Calculated properties

We ran DFT (LDA) on Sn₅Se₂I₆ (C2/m, #12) (in the Pb₅Se₂I₆ lattice) and found that its theoretical bandgap is 1.24 eV.